DFT results

Compound & Symmetry & System & Functional & Remark & Result \\
\hline
gas-phase reaction CoCp(CO)(PF3) → CoCp(PF3) + CO & - & - & r2SCAN-D4//PBE0-D3(BJ) & this method missed its lab check & bond dissociation enthalpy at 298 K 202.8 kJ mol⁻¹ \\
a-In–Ga–Zn–O with cation ratio In:Ga:Zn = 1:1:4 & - & O atom (neighbours Zn at 2.08 Å (which has 4 O), Zn at 2.12 Å (5 O), In at 2.15 Å (6 O), In at 2.18 Å (6 O)), defect-free, quenched sample 2, 1 eV broadening, energy scale calibrated to ZnO's measured peak & r2SCAN with a full core hole & such values missed their lab check; a learned potential made the glass & O K-edge absorption onset at a cross section of 0.25 Mb 531.47 eV; E_centroid (O K-edge XAS, 528–548 eV) 538.23 eV; X-ray absorption peak energy Ep (O K edge, 1st of 3 peaks) 533.5 eV; O K-edge absorption peak energy (2nd of 3 peaks) 537.5 eV; energy of the 3rd of 3 peaks in the O K-edge XAS spectrum 540.0 eV \\
Σ59 (553)[1-10] symmetric tilt grain boundary in diamond-cubic C & - & - & DFT (r2SCAN) & not checked against measurements & GB energy 2.273 J/m2; interfacial excess volume per unit area 0.16 Å \\
α-Al2O3 & R-3c & defect pair of Si on the Al site and an Al vacancy (Si_Al–V_Al), charge +1, spin 3/2, about C3 symmetry & DD-PBE0 on HSE06 geometries & the ground state is unsure & integrated spin density summed over all Al sites -0.04 electrons; integrated spin density summed over all O sites 3.04 electrons; integrated spin density summed over all Si sites 0.00 electrons \\
reaction Ir(CH2CHCH2)3* + H* → Ir(CH2CHCH2)2* + CH3CHCH2* on the Al/Ir-terminated IrAl(110) surface & - & - & RPBE//rev-vdW-DF2 & this method puts whole depositions too far uphill; a bond is so stretched that an adsorbate may be little more than its pieces & reaction energy at infinite separation of the adsorbed species -1.83 eV \\
HF2⁻ attack on SiH2(OH)–OSiH3 (molecular model of HSQ) in water with cleavage of the Si–O bond & - & 3 further explicit waters, etchant at 1 mol/L, associative path & r2SCAN-D4/SMD//B3LYP-D4 & this method missed its lab check & effective activation Gibbs energy at 25 °C (maximum rise above the lowest preceding minimum, reactants included) 40.1 kJ mol⁻¹; log10 of the reaction rate per bond in 1/s from the Eyring equation at 25 °C with 1 M etchant 5.8 \\
the reaction CCHCHC(C)O* → CCHCHCC* + O* on Rh(211) & - & - & r2SCAN+rVV10//rev-vdW-DF2 & not checked against measurements; the slab's lower magnetic state isn't used & reaction energy at infinite separation of the adsorbed species 0.14 eV \\
alpha-quartz SiO2 & - & P on the O site (P_O), charge -1, atom: Si with 3 O at 1.64 to 1.66 Å and 1 P at 2.10 Å, 2.1 Å from the defect & HSE06 ΔSCF on r2SCAN geometries & such values missed their lab check; the frozen core may make Si's shifts 10 to 20% too large & Si 2p core-level shift relative to the perfect crystal -2.31 eV \\
amorphous Ga-Zn-O with Ga:Zn = 2:1 & - & O atom (neighbours Ga at 1.85 Å (which has 4 O), Ga at 1.85 Å (4 O), Ga at 1.95 Å (4 O); 2.75 Å from the defect) at an O vacancy (charge +1; the missing O was bonded to 3 Ga; nearest metals Ga at 1.8 Å, Ga at 1.9 Å, Ga at 2.7 Å, Ga at 3.4 Å and Zn at 3.4 Å) & HSE06 on r2SCAN geometries & not checked against measurements; a learned potential made the glass; this form is never the stable one in HSE06 & isotropic component of the ¹⁷O hyperfine tensor -76.7 MHz; smallest-magnitude principal component of the oxygen-17 hyperfine interaction -68.6 MHz; principal value of A(¹⁷O) with the second-largest magnitude -68.9 MHz; largest-magnitude principal component of the oxygen-17 hyperfine interaction -92.5 MHz \\
amorphous SiO_x network with stoichiometry x = 1.5 (represented by Si44O66) & - & reaction Si-O + HF → Si-F + H-O of one molecule with one Si-O bond, at one 1.64 Å bond picked as typical, with the attacked Si bonded to 4 O, and the leaving O to 2 Si at an angle of 124° to the bond & PBE0-D3(BJ) on r2SCAN+rVV10 geometries & the glass is a bond-switching model; the highest of 2 saddles & calculated E_LUMO − E_HOMO at Γ for the TS cell 5.00 eV \\
CH3CH(CH3)CH3 on the mixed hafnium/nitrogen-terminated HfN (100) surface & - & - & rev-vdW-DF2 & this method missed its lab check; the program warned about an electronic state & E_ads (negative if bound) -0.43 eV; formation energy with CH4(g) and H2(g) as reference states 1.46 eV \\
O solute atom at the [1-10]-axis Σ3 symmetric tilt CSL boundary on the (112) plane of bcc Mo & - & most stable interstitial site, one solute atom per 0.73 nm² & DFT (r2SCAN) & this method missed its lab check & segregation energy with respect to the interstitial solute in bulk Mo (negative if bound) -1.60 eV \\
gaseous Mo(CO)3(PMe3) & - & name: tricarbonyl(trimethylphosphine)molybdenum & ωB97M-V//ωB97X-D3(BJ) & - & added-electron orbital character not attributable to occupied free-atom shells (geometry-optimized anion) 17 %; root-mean-square orbital radius r_rms of the excess electron (relaxed anion) 2.4 Å \\
gaseous SiHBr & - & name: bromosilylene & ωB97M-V without VV10//ωB97X-D3(BJ) & - & molecular dipole moment 1.14 D; mean electronic polarisability at zero frequency 8.11 Å^3 \\
Si & Fd-3m & embedded four-layer slab with hexagonal stacking on (111), both faces together, repeated every 50 Å & HSE06 on r2SCAN geometries & not checked against measurements; a shift away from the gap comes only from the repetition & calculated BGN 0.100 eV; valence-band offset relative to the perfect crystal (positive when the edge is higher) 0.142 eV; conduction-band-edge shift with respect to the defect-free crystal, ΔE_CBM 0.041 eV \\
the third transition state in the aqueous cleavage of the Si-N bond of Si(NH2)2F-NHSiH3 (a cluster model of silicon nitride) by water (helped by H2PO4⁻) & - & 3 further explicit waters, etchant at 1 mol/L, associative path; at this point: H transfer & B3LYP-D4/C-PCM & - & internuclear distance of the scissile Si–N bond to the leaving group 1.721 Å; imaginary frequency magnitude 440 cm⁻¹ \\